Simulation summary

[r2SCAN] SnCo4Sc in F-43m, no. 216: perceptual lightness L* = 84, colour parameter a* = 2, yellowness (b*) = 5, CIELAB chroma C* = 5
[r2SCAN] CoNbTi3 in C2/m, no. 12: unsigned quadrupole coupling constant (QCC) of Co = 14.2 MHz, highest Co NQR frequency = 2.72 MHz
[r2SCAN] Mo3V2Ti3 in Immm, no. 71: NN V–Mo separation = 2.43 Å, NN Ti–Mo separation = 2.63 Å
[r2SCAN] Ga2CuIrBa in P4/mmm, no. 123: optical absorption per unit volume of a small spherical particle in water between 400 and 700 nm = 8.9 μm²/μm³, optical absorption per unit volume of a small spherical particle in water between 700 and 1350 nm = 2.7 μm²/μm³
[r2SCAN+rVV10] Ag5YBa2Se6 in C2/m, no. 12: NN Ag–Se separation = 2.52 Å, NN Y–Se separation = 2.88 Å, NN Ba–Se separation = 3.27 Å
[r2SCAN+rVV10 shifted to the HSE06 gap] C6H5N2NaO6 in C2, no. 5: long-wavelength refractive index = 1.93, ion-clamped dielectric constant = 3.73, refractive index at 589 nm = 2.12, Δn (long-wavelength limit) = 0.703, 589 nm birefringence = 0.994, threshold energy for direct absorption of 1 per micrometer = 2.73 eV
[r2SCAN] Zn2Pd2Mg7 in C2/m, no. 12: imaginary part of the interband dielectric function at 0.5 eV = 70, imaginary part of the interband dielectric function at 0.75 eV = 52, imaginary part of the interband dielectric function at 1 eV = 39, imaginary part of the interband dielectric function at 1.25 eV = 33, imaginary part of the interband dielectric function at 1.5 eV = 29, imaginary part of the interband dielectric function at 2 eV = 17
[r2SCAN] GaCuNi2Sc4 in R-3m, no. 166: density of states at the Fermi energy = 0.58 per eV per atom